r²SCAN predicts that La2Cu4InGa3 (P-4m2) has a 5d-projected local density of states at the Fermi level per eV per lanthanum atom of 1.03, a 4f-projected local density of states at the Fermi level per eV per lanthanum atom of 0.083, a 3d-projected local density of states at the Fermi level per eV per copper atom of 0.14, a 5s-projected local density of states at the Fermi level per eV per indium atom of 0.042, a 5p-projected local density of states at the Fermi level per eV per indium atom of 0.45 and a 4s-projected local density of states at the Fermi level per eV per gallium atom of 0.035.

r²SCAN predicts that Sc2PtSi2 (P4/mbm) has a 3d-projected local density of states at the Fermi level per eV per scandium atom of 0.60, a 5d-projected local density of states at the Fermi level per eV per platinum atom of 0.18 and a 3p-projected local density of states at the Fermi level per eV per silicon atom of 0.096.

r2SCAN+rVV10 predicts that K2Ce2InS6 (C2/m) has a 5d-projected local density of states at the Fermi level per eV per cerium atom of 0.007, a 4f-projected local density of states at the Fermi level per eV per cerium atom of 5.13, a 5s-projected local density of states at the Fermi level per eV per indium atom of 0.00, a 5p-projected local density of states at the Fermi level per eV per indium atom of 0.00 and a 3p-projected local density of states at the Fermi level per eV per sulfur atom of 0.004.

r²SCAN gives CaMo13P9 (P-6m2) a 3d-projected local density of states at the Fermi level per eV per calcium atom of 0.13, a 4d-projected local density of states at the Fermi level per eV per molybdenum atom of 0.80 and a 3p-projected local density of states at the Fermi level per eV per phosphorus atom of 0.098.